Cl_O in columbite-type magnesium metavanadate (space group Pbcn, #60) (8d site (0.1, 0.4, 0.05)) was studied in r2SCAN with HSE06 band edges (remark: further charges may be stable), where its PL FWHM (300 K, hole capture, initial charge 0) equals 0.60 eV.
Mo on Mg's site in Sr2MgMoO6 (space group I4/m) was studied in r2SCAN with HSE06 band edges (remark: further charges may be stable), where its PL FWHM (300 K, hole capture, initial charge +3) equals 0.77 eV.
Within r2SCAN with HSE06 band edges, F_O in Ba2ZnGe2O7 (space group P-421m, #113) (Wyckoff position 8f (0.08, 0.18, 0.81)) is found to have a PL FWHM (300 K, hole capture, initial charge -1) of 0.67 eV.
Within r2SCAN with HSE06 band edges, O vacancy in CaTiSiO5 (space group C2/c) (site 4e at 0 0.07 0.25) (remark: further charges may be stable) is found to have a PL FWHM (300 K, hole capture, initial charge +1) of 0.75 eV.